Within hybrid DFT (HSE06), AlN (wurtzite), Mg content 16.7% and Ti content 16.7% of cation sites (stress-free, one quasi-random Al32Mg8Ti8N48 cell) (remark: the same calculation in r2SCAN+rVV10 missed its lab check) is found to have an ε$_{∞}$,⊥ of 4.72 and a high-frequency dielectric constant parallel to the c axis of 4.97.
wurtzite GaN with In on 16.7% of the cation sites ((0001) film at -2% biaxial strain, one quasi-random Ga40In8N48 cell) was studied in DFT (PBEsol) (remark: the same calculation in r2SCAN+rVV10 missed its lab check), where its ε$_{∞}$,⊥ equals 6.10 and its high-frequency dielectric constant parallel to the c axis equals 6.48.
Within r2SCAN+rVV10, P-doped wurtzite Al$_{0.75}$Sc$_{0.25}$N (4.17% anion substitution) (stress-free, one quasi-random Al36Sc12P2N46 cell) (remark: this method missed its lab check) is found to have an ε$_{∞}$,⊥ of 5.03 and a high-frequency dielectric constant parallel to the c axis of 5.29.
P-doped wurtzite AlN (8.33% anion substitution) (stress-free, Al48P4N44 cell) was studied in r2SCAN+rVV10 (remark: this method missed its lab check), where its ε$_{∞}$,⊥ equals 4.60 and its high-frequency dielectric constant parallel to the c axis equals 4.91.
Sc-substituted wurtzite AlN (8.33% cation-site substitution) ((0001) film at -1% biaxial strain, one quasi-random Al44Sc4N48 cell) was studied in r2SCAN+rVV10 (remark: this method missed its lab check), where its ε$_{∞}$,⊥ equals 4.37 and its high-frequency dielectric constant parallel to the c axis equals 4.59.
wurtzite AlN with Zn on 16.7% of the cation sites and Si on 16.7% of the cation sites ((0001) film at -2% biaxial strain, one quasi-random Al32Zn8Si8N48 cell) was studied in DFT (PBEsol) (remark: the same calculation in r2SCAN+rVV10 missed its lab check), where its ε$_{∞}$,⊥ equals 4.81 and its high-frequency dielectric constant parallel to the c axis equals 5.11.
GaN (wurtzite), Zn content 8.33% and Si content 8.33% of cation sites ((0001) film at +2% biaxial strain, one quasi-random Ga40Zn4Si4N48 cell) was studied in DFT (LDA) (remark: the same calculation in r2SCAN+rVV10 missed its lab check), where its ε$_{∞}$,⊥ equals 5.82 and its high-frequency dielectric constant parallel to the c axis equals 5.89.
AlN (wurtzite), In content 4.17% and La content 4.17% of cation sites (stress-free, one quasi-random Al44In2La2N48 cell) was studied in hybrid DFT (HSE06) (remark: the same calculation in r2SCAN+rVV10 missed its lab check), where its ε$_{∞}$,⊥ equals 4.42 and its high-frequency dielectric constant parallel to the c axis equals 4.57.
Within r2SCAN+rVV10, wurtzite AlN with Si on 4.17% of the cation sites and C on 4.17% of the anion sites (stress-free, one quasi-random Al46Si2C2N46 cell) (remark: this method missed its lab check) is found to have an ε$_{∞}$,⊥ of 4.29 and a high-frequency dielectric constant parallel to the c axis of 4.48.
Within DFT (LDA), AlN (wurtzite), Zn content 16.7% and Ti content 16.7% of cation sites (stress-free, one quasi-random Al32Zn8Ti8N48 cell) (remark: the same calculation in r2SCAN+rVV10 missed its lab check) is found to have an ε$_{∞}$,⊥ of 5.74 and a high-frequency dielectric constant parallel to the c axis of 6.12.
wurtzite Al0.67Sc0.33N with B on 8.33% of the cation sites ((0001) film at 0% biaxial strain, one quasi-random Al28Sc16B4N48 cell) was studied in DFT (LDA) (remark: the same calculation in r2SCAN+rVV10 missed its lab check), where its ε$_{∞}$,⊥ equals 5.56 and its high-frequency dielectric constant parallel to the c axis equals 5.86.
wurtzite Al$_{0.67}$Sc$_{0.33}$N with Si on 2.08% of the cation sites and C on 2.08% of the anion sites (stress-free, one quasi-random Al31Sc16SiCN47 cell) was studied in DFT (LDA) (remark: the same calculation in r2SCAN+rVV10 missed its lab check), where its ε$_{∞}$,⊥ equals 5.43 and its high-frequency dielectric constant parallel to the c axis equals 5.77.